Relaxed structures from a DFT study of Cu(CF3C(O)CC(CF3)O)(cod) adsorbed on Al/Cu-terminated η2-CuAl(001) (axes b < c < a)

They can include metastable forms and reference structures, such as a clean host or a free molecule. Learned potentials proposed many of the starting structures, and made any amorphous part.

A slab (Al72C13Cu67F6H12O2), relaxed in rev-vdW-DF2 with the first 96 atoms held:
172
Lattice="12.7364 0 0 -3.9308 11.6078 0 0 0 30" pbc="T T F"
Al 2.988 1.012 6
Al 9.356 1.012 6
Cu 0.957 2.48 6.026
Cu 7.325 2.48 6.026
Al 1.677 4.881 6
Al 8.045 4.881 6
Cu -0.354 6.35 6.026
Cu 6.015 6.35 6.026
Al 0.367 8.75 6
Al 6.735 8.75 6
Cu -1.664 10.219 6.026
Cu 4.704 10.219 6.026
Al 0.236 0.08 6.053
Al 6.604 0.08 6.053
Al -1.074 3.949 6.053
Al 5.294 3.949 6.053
Al -2.385 7.819 6.053
Al 3.984 7.819 6.053
Cu 3.058 3.192 7.314
Cu 9.426 3.192 7.314
Cu 1.748 7.061 7.314
Cu 8.116 7.061 7.314
Cu 0.438 10.931 7.314
Cu 6.806 10.931 7.314
Cu 5.284 1.789 7.399
Cu 11.652 1.789 7.399
Cu 3.973 5.659 7.399
Cu 10.341 5.659 7.399
Cu 2.663 9.528 7.399
Cu 9.031 9.528 7.399
Al 0.909 2.464 8.638
Al 7.277 2.464 8.638
Al -0.401 6.334 8.638
Al 5.967 6.334 8.638
Al -1.711 10.203 8.638
Al 4.657 10.203 8.638
Al 3.487 1.181 8.86
Al 9.855 1.181 8.86
Al 2.177 5.05 8.86
Al 8.545 5.05 8.86
Al 0.866 8.919 8.86
Al 7.235 8.919 8.86
Al 4.754 3.767 9.083
Al 11.123 3.767 9.083
Al 3.444 7.636 9.083
Al 9.812 7.636 9.083
Al 2.134 11.505 9.083
Al 8.502 11.505 9.083
Cu 1.69 0.572 10.321
Cu 8.059 0.572 10.321
Cu 0.38 4.442 10.321
Cu 6.748 4.442 10.321
Cu -0.93 8.311 10.321
Cu 5.438 8.311 10.321
Cu 2.605 3.039 10.406
Cu 8.974 3.039 10.406
Cu 1.295 6.908 10.406
Cu 7.663 6.908 10.406
Cu -0.015 10.777 10.406
Cu 6.353 10.777 10.406
Al 3.986 1.35 11.72
Al 10.354 1.35 11.72
Al 0.37 2.282 11.668
Al 6.738 2.282 11.668
Cu 4.707 3.75 11.694
Cu 11.075 3.75 11.694
Al 2.676 5.219 11.72
Al 9.044 5.219 11.72
Al -0.941 6.151 11.668
Al 5.427 6.151 11.668
Cu 3.397 7.62 11.694
Cu 9.765 7.62 11.694
Al 1.366 9.088 11.72
Al 7.734 9.088 11.72
Al -2.251 10.02 11.668
Al 4.117 10.02 11.668
Cu 2.086 11.489 11.694
Cu 8.455 11.489 11.694
Cu 1.75 0.593 12.982
Cu 8.119 0.593 12.982
Cu 0.44 4.462 12.982
Cu 6.808 4.462 12.982
Cu -0.87 8.331 12.982
Cu 5.498 8.331 12.982
Cu 2.666 3.059 13.067
Cu 9.034 3.059 13.067
Cu 1.355 6.928 13.067
Cu 7.723 6.928 13.067
Cu 0.045 10.798 13.067
Cu 6.413 10.798 13.067
Al 4.659 3.734 14.305
Al 11.028 3.734 14.305
Al 3.349 7.604 14.305
Al 9.717 7.604 14.305
Al 2.039 11.473 14.305
Al 8.407 11.473 14.305
Al 0.856 2.45 14.547
Al -0.461 6.302 14.533
Al 5.904 6.302 14.54
Al -1.785 10.183 14.519
Al 4.596 10.184 14.541
Al 7.247 2.461 14.579
Al 9.822 1.143 14.746
Al 3.435 1.155 14.747
Al 2.123 5.036 14.758
Al 8.492 5.063 14.753
Al 0.815 8.899 14.791
Al 7.18 8.898 14.776
Cu 5.442 1.806 16.031
Cu 7.605 0.437 16.122
Cu 11.813 1.847 16.07
Cu 4.125 5.733 16.09
Cu 10.503 5.708 16.076
Cu 4.982 8.163 16.142
Cu 2.813 9.62 16.082
Cu 9.196 9.576 16.078
Cu 1.231 0.407 16.158
Cu -0.095 4.284 16.191
Cu 6.296 4.256 16.165
Cu -1.371 8.164 16.157
Al 4.025 3.501 17.125
Cu 3.353 1.141 17.239
Cu 9.701 1.123 17.239
Al 10.318 3.487 17.157
Al 9.065 7.369 17.159
Al -1.176 10.384 17.241
Al 7.756 11.25 17.16
Al 1.347 2.599 17.305
Cu 2.031 4.996 17.258
Cu 8.384 4.971 17.257
Al 0.05 6.501 17.296
Al 6.407 6.459 17.287
Al 2.742 7.416 17.276
Cu 0.75 8.89 17.317
Cu 7.083 8.863 17.295
Al 5.077 10.364 17.297
Al 7.59 2.548 17.523
Al 1.575 11.346 17.541
O 7.073 2.229 19.206
H 4.586 7.814 19.276
Cu 2.076 8.569 19.392
C 5.738 0.252 19.525
H 2.293 5.125 19.566
C 6.464 1.34 19.944
H 4.512 5.61 19.99
C 3.908 7.649 20.125
O 0.817 9.826 20.29
C 0.93 11.083 20.325
H 0.342 6.119 20.357
H 4.006 9.733 20.46
F -1.411 11.446 20.545
C 2.451 5.521 20.591
C 3.833 6.215 20.617
C 1.246 6.351 20.933
C 3.607 8.786 20.857
C 3.709 0.126 21.139
F 3.797 1.471 21.223
H 2.496 4.622 21.234
C 6.814 1.603 21.414
F 8.159 1.541 21.592
H 4.257 6.176 21.631
F 6.412 2.836 21.805
C 1.15 7.291 21.887
H 0.199 7.821 21.997
F 6.265 0.706 22.272
C 3.087 8.892 22.263
H 2.491 9.814 22.344
F -0.273 11.239 22.396
C 2.263 7.704 22.805
H 3.959 9.055 22.925
H 2.92 6.851 23.017
H 1.838 8.014 23.772

A slab (Al72C13Cu67F6H12O2), relaxed in rev-vdW-DF2 with the first 96 atoms held:
172
Lattice="12.7364 0 0 -3.9308 11.6078 0 0 0 30" pbc="T T F"
Al 2.988 1.012 6
Al 9.356 1.012 6
Cu 0.957 2.48 6.026
Cu 7.325 2.48 6.026
Al 1.677 4.881 6
Al 8.045 4.881 6
Cu -0.354 6.35 6.026
Cu 6.015 6.35 6.026
Al 0.367 8.75 6
Al 6.735 8.75 6
Cu -1.664 10.219 6.026
Cu 4.704 10.219 6.026
Al 0.236 0.08 6.053
Al 6.604 0.08 6.053
Al -1.074 3.949 6.053
Al 5.294 3.949 6.053
Al -2.385 7.819 6.053
Al 3.984 7.819 6.053
Cu 3.058 3.192 7.314
Cu 9.426 3.192 7.314
Cu 1.748 7.061 7.314
Cu 8.116 7.061 7.314
Cu 0.438 10.931 7.314
Cu 6.806 10.931 7.314
Cu 5.284 1.789 7.399
Cu 11.652 1.789 7.399
Cu 3.973 5.659 7.399
Cu 10.341 5.659 7.399
Cu 2.663 9.528 7.399
Cu 9.031 9.528 7.399
Al 0.909 2.464 8.638
Al 7.277 2.464 8.638
Al -0.401 6.334 8.638
Al 5.967 6.334 8.638
Al -1.711 10.203 8.638
Al 4.657 10.203 8.638
Al 3.487 1.181 8.86
Al 9.855 1.181 8.86
Al 2.177 5.05 8.86
Al 8.545 5.05 8.86
Al 0.866 8.919 8.86
Al 7.235 8.919 8.86
Al 4.754 3.767 9.083
Al 11.123 3.767 9.083
Al 3.444 7.636 9.083
Al 9.812 7.636 9.083
Al 2.134 11.505 9.083
Al 8.502 11.505 9.083
Cu 1.69 0.572 10.321
Cu 8.059 0.572 10.321
Cu 0.38 4.442 10.321
Cu 6.748 4.442 10.321
Cu -0.93 8.311 10.321
Cu 5.438 8.311 10.321
Cu 2.605 3.039 10.406
Cu 8.974 3.039 10.406
Cu 1.295 6.908 10.406
Cu 7.663 6.908 10.406
Cu -0.015 10.777 10.406
Cu 6.353 10.777 10.406
Al 3.986 1.35 11.72
Al 10.354 1.35 11.72
Al 0.37 2.282 11.668
Al 6.738 2.282 11.668
Cu 4.707 3.75 11.694
Cu 11.075 3.75 11.694
Al 2.676 5.219 11.72
Al 9.044 5.219 11.72
Al -0.941 6.151 11.668
Al 5.427 6.151 11.668
Cu 3.397 7.62 11.694
Cu 9.765 7.62 11.694
Al 1.366 9.088 11.72
Al 7.734 9.088 11.72
Al -2.251 10.02 11.668
Al 4.117 10.02 11.668
Cu 2.086 11.489 11.694
Cu 8.455 11.489 11.694
Cu 1.75 0.593 12.982
Cu 8.119 0.593 12.982
Cu 0.44 4.462 12.982
Cu 6.808 4.462 12.982
Cu -0.87 8.331 12.982
Cu 5.498 8.331 12.982
Cu 2.666 3.059 13.067
Cu 9.034 3.059 13.067
Cu 1.355 6.928 13.067
Cu 7.723 6.928 13.067
Cu 0.045 10.798 13.067
Cu 6.413 10.798 13.067
Al 4.659 3.734 14.305
Al 11.028 3.734 14.305
Al 3.349 7.604 14.305
Al 9.717 7.604 14.305
Al 2.039 11.473 14.305
Al 8.407 11.473 14.305
Al 0.85 2.44 14.544
Al -0.463 6.308 14.539
Al -1.777 10.186 14.524
Al 4.594 10.18 14.538
Al 7.219 2.446 14.551
Al 5.96 6.338 14.614
Al 2.117 5.029 14.743
Al 8.512 5.019 14.75
Al 3.439 1.162 14.755
Al 9.794 1.157 14.778
Al 0.81 8.898 14.772
Al 7.172 8.924 14.783
Cu 4.12 5.667 16.028
Cu 9.19 9.576 16.045
Cu 11.806 1.832 16.077
Cu 5.429 1.877 16.083
Cu 6.296 4.316 16.129
Cu 10.492 5.714 16.077
Cu 2.826 9.575 16.076
Cu 1.222 0.419 16.177
Cu 7.594 0.408 16.169
Cu -0.09 4.272 16.168
Cu 4.994 8.124 16.163
Cu -1.386 8.156 16.159
Al 10.345 3.501 17.137
Al 2.72 7.361 17.145
Al 7.734 11.218 17.142
Cu 2.035 4.994 17.239
Al 9.091 7.386 17.204
Al -1.238 10.372 17.249
Al 1.406 11.27 17.17
Cu 9.691 1.113 17.293
Cu 3.355 1.151 17.254
Al 1.409 2.634 17.284
Al 7.673 2.611 17.322
Cu 8.359 5.008 17.258
Al 0.054 6.479 17.279
Cu 7.083 8.798 17.314
Cu 0.731 8.867 17.29
Al 5.084 10.313 17.317
Al 4.149 3.568 17.459
Al 6.165 6.373 17.629
O 4.701 3.79 19.173
H -2.636 9.43 19.262
H -1.649 6.343 19.412
Cu 7.956 7.623 19.413
C 5.283 6.096 19.481
H 9.056 5.196 19.827
C 4.886 4.851 19.909
F 3.415 8.825 20.136
C 5.236 7.303 20.211
O 6.146 8.181 20.213
C -2.86 8.946 20.221
C -2.031 6.534 20.434
H -0.829 8.322 20.355
H 8.125 10.101 20.366
C 9.283 6.049 20.48
C -1.806 8.027 20.775
C 3.933 7.802 20.879
C 8.736 9.329 20.85
F 2.971 6.858 20.969
H -1.408 5.909 21.101
H 7.374 5.878 21.337
C 4.789 4.468 21.392
C 8.318 6.427 21.367
F 5.693 3.496 21.682
F 3.564 3.987 21.702
H -1.73 8.162 21.863
F 4.164 8.285 22.118
F 5.046 5.504 22.234
C 8.261 8.876 22.203
H 7.184 9.081 22.267
C 8.512 7.377 22.524
H 9.523 7.244 22.932
H 8.742 9.49 22.987
H 7.816 7.087 23.326

A slab (Al72C13Cu67F6H12O2), relaxed in rev-vdW-DF2 with the first 96 atoms held:
172
Lattice="12.7364 0 0 -3.9308 11.6078 0 0 0 30" pbc="T T F"
Al 2.988 1.012 6
Al 9.356 1.012 6
Cu 0.957 2.48 6.026
Cu 7.325 2.48 6.026
Al 1.677 4.881 6
Al 8.045 4.881 6
Cu -0.354 6.35 6.026
Cu 6.015 6.35 6.026
Al 0.367 8.75 6
Al 6.735 8.75 6
Cu -1.664 10.219 6.026
Cu 4.704 10.219 6.026
Al 0.236 0.08 6.053
Al 6.604 0.08 6.053
Al -1.074 3.949 6.053
Al 5.294 3.949 6.053
Al -2.385 7.819 6.053
Al 3.984 7.819 6.053
Cu 3.058 3.192 7.314
Cu 9.426 3.192 7.314
Cu 1.748 7.061 7.314
Cu 8.116 7.061 7.314
Cu 0.438 10.931 7.314
Cu 6.806 10.931 7.314
Cu 5.284 1.789 7.399
Cu 11.652 1.789 7.399
Cu 3.973 5.659 7.399
Cu 10.341 5.659 7.399
Cu 2.663 9.528 7.399
Cu 9.031 9.528 7.399
Al 0.909 2.464 8.638
Al 7.277 2.464 8.638
Al -0.401 6.334 8.638
Al 5.967 6.334 8.638
Al -1.711 10.203 8.638
Al 4.657 10.203 8.638
Al 3.487 1.181 8.86
Al 9.855 1.181 8.86
Al 2.177 5.05 8.86
Al 8.545 5.05 8.86
Al 0.866 8.919 8.86
Al 7.235 8.919 8.86
Al 4.754 3.767 9.083
Al 11.123 3.767 9.083
Al 3.444 7.636 9.083
Al 9.812 7.636 9.083
Al 2.134 11.505 9.083
Al 8.502 11.505 9.083
Cu 1.69 0.572 10.321
Cu 8.059 0.572 10.321
Cu 0.38 4.442 10.321
Cu 6.748 4.442 10.321
Cu -0.93 8.311 10.321
Cu 5.438 8.311 10.321
Cu 2.605 3.039 10.406
Cu 8.974 3.039 10.406
Cu 1.295 6.908 10.406
Cu 7.663 6.908 10.406
Cu -0.015 10.777 10.406
Cu 6.353 10.777 10.406
Al 3.986 1.35 11.72
Al 10.354 1.35 11.72
Al 0.37 2.282 11.668
Al 6.738 2.282 11.668
Cu 4.707 3.75 11.694
Cu 11.075 3.75 11.694
Al 2.676 5.219 11.72
Al 9.044 5.219 11.72
Al -0.941 6.151 11.668
Al 5.427 6.151 11.668
Cu 3.397 7.62 11.694
Cu 9.765 7.62 11.694
Al 1.366 9.088 11.72
Al 7.734 9.088 11.72
Al -2.251 10.02 11.668
Al 4.117 10.02 11.668
Cu 2.086 11.489 11.694
Cu 8.455 11.489 11.694
Cu 1.75 0.593 12.982
Cu 8.119 0.593 12.982
Cu 0.44 4.462 12.982
Cu 6.808 4.462 12.982
Cu -0.87 8.331 12.982
Cu 5.498 8.331 12.982
Cu 2.666 3.059 13.067
Cu 9.034 3.059 13.067
Cu 1.355 6.928 13.067
Cu 7.723 6.928 13.067
Cu 0.045 10.798 13.067
Cu 6.413 10.798 13.067
Al 4.659 3.734 14.305
Al 11.028 3.734 14.305
Al 3.349 7.604 14.305
Al 9.717 7.604 14.305
Al 2.039 11.473 14.305
Al 8.407 11.473 14.305
Al 0.855 2.435 14.533
Al -0.467 6.319 14.537
Al -1.785 10.177 14.543
Al 4.585 10.179 14.534
Al 7.293 2.47 14.641
Al 5.946 6.325 14.593
Al 3.427 1.161 14.739
Al 2.118 5.029 14.746
Al 9.792 1.121 14.806
Al 8.487 5.033 14.805
Al 0.803 8.898 14.776
Al 7.178 8.931 14.754
Cu 11.806 1.82 16.047
Cu 5.411 1.876 16.026
Cu 4.122 5.682 16.013
Cu -0.063 4.285 16.137
Cu 6.318 4.29 16.141
Cu 10.484 5.731 16.065
Cu 4.976 8.14 16.142
Cu 2.815 9.589 16.073
Cu 9.183 9.56 16.09
Cu 1.213 0.417 16.182
Cu 7.582 0.454 16.183
Cu -1.409 8.148 16.195
Al 10.358 3.507 17.014
Al 7.706 11.244 17.14
Al 1.381 11.275 17.14
Cu 3.348 1.153 17.231
Al 1.445 2.65 17.248
Al 8.951 7.304 17.155
Al 2.732 7.381 17.171
Cu 2.054 5.012 17.259
Al 0.057 6.481 17.288
Cu 7.049 8.846 17.254
Cu 0.723 8.875 17.291
Al 5.058 10.349 17.306
Al -1.278 10.36 17.301
Cu 9.642 1.17 17.364
Al 4.159 3.59 17.443
Cu 8.359 4.896 17.393
Al 6.229 6.431 17.552
Al 7.396 2.519 17.726
O 5.373 6.21 19.132
O 6.4 1.897 19.231
Cu 9.418 3.09 19.163
H -0.529 3.223 19.194
C 5.072 3.841 19.294
H -1.675 5.245 19.455
C 5.387 2.538 19.732
C 5.362 5.067 19.8
C 11.563 3.301 20.079
F 4.195 0.506 20.216
C 10.888 4.484 20.226
H 10.815 0.393 20.296
H 8.504 0.944 20.382
C 4.56 1.717 20.72
C 9.202 1.657 20.832
H -0.064 1.69 20.913
C 10.592 1.134 21.081
C 11.715 2.201 21.101
F 3.438 2.363 21.094
H 7.607 2.993 21.136
H 9.363 5.691 21.067
C 8.676 2.84 21.287
C 5.73 5.308 21.257
C 10.1 4.952 21.416
F 6.949 5.908 21.378
F 5.29 1.456 21.838
F 4.828 6.132 21.843
H 10.607 0.576 22.037
F 5.775 4.173 21.997
H 11.8 2.645 22.103
H 10.775 5.498 22.104
C 9.368 3.834 22.187
H 8.609 4.302 22.831
H 10.064 3.311 22.857

A slab (Al72C13Cu67F6H12O2), relaxed in rev-vdW-DF2 with the first 96 atoms held:
172
Lattice="12.7364 0 0 -3.9308 11.6078 0 0 0 30" pbc="T T F"
Al 2.988 1.012 6
Al 9.356 1.012 6
Cu 0.957 2.48 6.026
Cu 7.325 2.48 6.026
Al 1.677 4.881 6
Al 8.045 4.881 6
Cu -0.354 6.35 6.026
Cu 6.015 6.35 6.026
Al 0.367 8.75 6
Al 6.735 8.75 6
Cu -1.664 10.219 6.026
Cu 4.704 10.219 6.026
Al 0.236 0.08 6.053
Al 6.604 0.08 6.053
Al -1.074 3.949 6.053
Al 5.294 3.949 6.053
Al -2.385 7.819 6.053
Al 3.984 7.819 6.053
Cu 3.058 3.192 7.314
Cu 9.426 3.192 7.314
Cu 1.748 7.061 7.314
Cu 8.116 7.061 7.314
Cu 0.438 10.931 7.314
Cu 6.806 10.931 7.314
Cu 5.284 1.789 7.399
Cu 11.652 1.789 7.399
Cu 3.973 5.659 7.399
Cu 10.341 5.659 7.399
Cu 2.663 9.528 7.399
Cu 9.031 9.528 7.399
Al 0.909 2.464 8.638
Al 7.277 2.464 8.638
Al -0.401 6.334 8.638
Al 5.967 6.334 8.638
Al -1.711 10.203 8.638
Al 4.657 10.203 8.638
Al 3.487 1.181 8.86
Al 9.855 1.181 8.86
Al 2.177 5.05 8.86
Al 8.545 5.05 8.86
Al 0.866 8.919 8.86
Al 7.235 8.919 8.86
Al 4.754 3.767 9.083
Al 11.123 3.767 9.083
Al 3.444 7.636 9.083
Al 9.812 7.636 9.083
Al 2.134 11.505 9.083
Al 8.502 11.505 9.083
Cu 1.69 0.572 10.321
Cu 8.059 0.572 10.321
Cu 0.38 4.442 10.321
Cu 6.748 4.442 10.321
Cu -0.93 8.311 10.321
Cu 5.438 8.311 10.321
Cu 2.605 3.039 10.406
Cu 8.974 3.039 10.406
Cu 1.295 6.908 10.406
Cu 7.663 6.908 10.406
Cu -0.015 10.777 10.406
Cu 6.353 10.777 10.406
Al 3.986 1.35 11.72
Al 10.354 1.35 11.72
Al 0.37 2.282 11.668
Al 6.738 2.282 11.668
Cu 4.707 3.75 11.694
Cu 11.075 3.75 11.694
Al 2.676 5.219 11.72
Al 9.044 5.219 11.72
Al -0.941 6.151 11.668
Al 5.427 6.151 11.668
Cu 3.397 7.62 11.694
Cu 9.765 7.62 11.694
Al 1.366 9.088 11.72
Al 7.734 9.088 11.72
Al -2.251 10.02 11.668
Al 4.117 10.02 11.668
Cu 2.086 11.489 11.694
Cu 8.455 11.489 11.694
Cu 1.75 0.593 12.982
Cu 8.119 0.593 12.982
Cu 0.44 4.462 12.982
Cu 6.808 4.462 12.982
Cu -0.87 8.331 12.982
Cu 5.498 8.331 12.982
Cu 2.666 3.059 13.067
Cu 9.034 3.059 13.067
Cu 1.355 6.928 13.067
Cu 7.723 6.928 13.067
Cu 0.045 10.798 13.067
Cu 6.413 10.798 13.067
Al 4.659 3.734 14.305
Al 11.028 3.734 14.305
Al 3.349 7.604 14.305
Al 9.717 7.604 14.305
Al 2.039 11.473 14.305
Al 8.407 11.473 14.305
Al 0.833 2.443 14.535
Al 7.204 2.455 14.525
Al -0.462 6.312 14.545
Al 5.916 6.324 14.556
Al -1.734 10.185 14.584
Al 4.61 10.182 14.551
Al 3.442 1.195 14.743
Al 0.833 8.873 14.75
Al 7.192 8.896 14.745
Al 9.802 1.159 14.789
Al 2.116 5.027 14.773
Al 8.485 5.025 14.778
Cu 1.263 0.406 16.09
Cu 7.601 0.42 16.114
Cu 5.454 1.844 16.091
Cu 11.818 1.791 16.095
Cu 4.126 5.71 16.074
Cu 10.499 5.705 16.077
Cu 2.819 9.587 16.078
Cu 9.167 9.625 16.056
Cu -0.086 4.274 16.167
Cu 6.286 4.295 16.178
Cu -1.404 8.173 16.153
Cu 4.973 8.16 16.184
Al 2.669 7.38 17.14
Al 1.287 11.219 17.097
Cu 3.319 1.126 17.242
Al 3.993 3.506 17.161
Al 10.4 3.491 17.181
Al 9.073 7.406 17.151
Cu 7.106 8.899 17.239
Cu 9.731 1.101 17.313
Al 1.326 2.579 17.294
Al 7.742 2.61 17.272
Cu 2.013 4.993 17.287
Cu 8.408 5.002 17.295
Al 0.002 6.482 17.32
Al 6.415 6.503 17.323
Cu 0.683 8.861 17.251
Al 5.102 10.36 17.308
Al -1.412 10.315 17.516
Al 7.973 11.308 17.576
O -2.088 10.106 19.179
H 2.292 11.248 19.237
Cu 5.558 11.44 19.457
C 8.751 11.551 19.484
H 4.782 8.918 19.593
H 7.078 1.702 19.908
C -2.929 10.782 19.915
H 2.528 9.121 20.127
C 12.008 0.926 20.243
O 10.763 1.152 20.238
F -0.081 3.209 20.267
C 4.572 9.692 20.342
C 2.493 11.252 20.33
C 7.244 0.871 20.606
C 3.106 9.881 20.68
H 6.621 9.628 20.837
H 1.494 11.335 20.799
C 0.05 2.048 20.974
F 1.373 1.807 21.096
C 5.656 10.08 21.108
C -2.7 10.431 21.39
C 8.093 1.086 21.627
F -2.887 9.098 21.582
H 8.622 2.043 21.655
H 2.95 9.659 21.746
F -1.437 10.72 21.784
F -0.449 2.272 22.209
F -3.546 11.071 22.237
C 5.669 10.805 22.426
H 6.598 11.391 22.49
C 8.398 0.117 22.733
H 3.579 11.125 22.972
H 5.75 10.044 23.227
H 8.642 0.683 23.645
